| compound | space group | case | experiment | method | remark | calculated bandgap energy [eV] |
|---|---|---|---|---|---|---|
| VPtS<sub>3</sub>Se | Pm, monoclinic | in the SnPtS<sub>3</sub>Se lattice | - | HSE06 hybrid DFT | doubtful: the cells may differ in a second way, such as a distortion that only some of them made, so their differences needn't come from the stated change | 0.00 |
| Pb4SSe2Te | R-3m | R3m order with 40% unlike pairs | - | HSE06 hybrid DFT | - | 0.87 |
| ScBiO4 | Cmmm | -0.5% biaxial strain in the (010) plane | - | vdW-DF3-opt1 | - | 0.21 |
| Sn3Ge2Si7 | P3m1 | +1% biaxial strain in the (11-20) plane | - | DFT-LDA | - | 0.00 |
| Pb4H6Cl10Si4 | P-1 | - | - | HSE06+D3 | - | 3.14 |
| Pb2Cd3SnSe6 | P3m1 | - | - | M11 | - | 4.06 |
| NaUO<sub>4</sub> | R-3m, rhombohedral | - | - | HSE12s | - | 0.00 |
| ordered Sn<sub>0.2</sub>Ge<sub>0.8</sub>S<sub>0.6</sub>Te<sub>0.4</sub> | R3m, rhombohedral | (0001) plane strained biaxially by +1.6% | - | DFT (PBEsol) | - | 0.24 |
| ordered Mg<sub>0.25</sub>Cd<sub>0.75</sub>Se<sub>0.75</sub>Te<sub>0.25</sub> | Amm2, orthorhombic | - | - | HSEsol | - | 1.44 |
| CsNa<sub>2</sub>Bi | Pmmn, orthorhombic | in the RbNa<sub>2</sub>Bi lattice | - | DFT (PBEsol) | doubtful: the gap is so narrow that the bands may be crossed or inverted | 0.07 |
| Ti4PbSiN2 | P-6m2 | - | - | HSE06 hybrid DFT | - | 0.00 |
| IrCo<sub>3</sub> | Pm-3m, cubic | in the IrPd<sub>3</sub> lattice | - | DFT (PBEsol) | - | 0.00 |
| C<sub>6</sub>H<sub>6</sub>N<sub>2</sub>O<sub>4</sub>S | Cc, monoclinic | shear strain of +2.25% between the [001] and [010] directions | - | PBEsol+D3(BJ) | - | 2.80 |
| Sn<sub>3</sub>S<sub>4</sub>Te<sub>2</sub> | P3m1, trigonal | (0001) plane strained biaxially by +2% | - | HSE06+D3(BJ) | - | 0.00 |
| GeSbTe<sub>3</sub> | P2<sub>1</sub>/m, monoclinic | shear strain of +1.5% between the [010] and [100] directions | - | DFT-LDA | - | 0.00 |
| PbZn<sub>3</sub>Te<sub>4</sub> | R3m, rhombohedral | - | - | HSE06 hybrid DFT | - | 1.26 |
| K3NaNb4O12 | Im-3m | -1.2% biaxial strain in the (111) plane | - | HSE06 hybrid DFT | - | 2.86 |
| CsRbAgBi | Ama2, orthorhombic | - | - | HSE06 hybrid DFT | - | 1.23 |
| CoNi | Pmma, orthorhombic | under 5 GPa | - | HSE12 | - | 0.00 |
| ordered Mg<sub>0.25</sub>Cd<sub>0.5</sub>Zn<sub>0.25</sub>Te | R3m, rhombohedral | - | - | HSE06 hybrid DFT | - | 1.82 |
| Cu<sub>3</sub>InO<sub>6</sub> | Cmmm, orthorhombic | - | - | DFT-LDA | - | 0.00 |
| TaGe2 | C2/m | - | TaGe2 (phase not stated): band gap 0 eV (metallic, no gap) | revTPSS | - | 0.00 |
| ordered Hf<sub>0.75</sub>Zr<sub>0.25</sub>S<sub>0.5</sub>Se<sub>1.5</sub> | P3m1, trigonal | - | - | r2SCAN0 | - | 1.98 |
| FrK2NbO4 | I-42m | - | - | B3PW91 | - | 5.50 |
| SnGe<sub>11</sub> | C222, orthorhombic | (010) plane strained biaxially by -1.5% | - | GFN1-xTB (tight binding) | - | 0.00 |
| FeCoPd<sub>4</sub>Si<sub>10</sub> | C2/m, monoclinic | - | - | HSE06 hybrid DFT | - | 0.00 |
| Y<sub>2</sub>SnTe<sub>4</sub> | P1, triclinic | P1 configuration | - | PBE0 | - | 1.68 |
| CoTi<sub>3</sub>Cu<sub>4</sub> | P4mm, tetragonal | in the CoNi<sub>3</sub>Cu<sub>4</sub> lattice | - | HSE06 hybrid DFT | - | 0.00 |
| Ga<sub>2</sub>AlP<sub>3</sub> | Cm, monoclinic | Cm ordered phase, 50% dissimilar pairs | - | PBE0@PBE | - | 2.91 |
| Fe<sub>6</sub>PtPd | Fm-3m, cubic | +1.5% uniaxial strain parallel to [001] | - | WC | - | 0.00 |
| ordered In<sub>0.5</sub>Ga<sub>0.5</sub>BP<sub>2</sub> | C2, monoclinic | Amm2 configuration | - | HSE06 hybrid DFT | - | 0.78 |
| Zn<sub>3</sub>Se<sub>2</sub>Te | I-4m2, tetragonal | +3% uniaxial strain parallel to [100] | - | LAK | - | 1.61 |